1. hydroxylated monoclinic HfO₂(1̄11) surface (2.3 terminal OH/nm², 2.3 bridging OH/nm²), surface Hf atom (bonded to 6 O, and to O of the adsorbate; 1.8 Å below the adsorbate-free surface's top heavy atom) beside intact adsorbed BuOH, coverage 0.76 per nm²: HSE06 ΔSCF on r2SCAN+rVV10 geometries (remark: its lab check passed, but had no case like this; less sure for a transition metal in a compound) Hf 4f7/2 relative binding energy (substrate line set to zero) 0.17 eV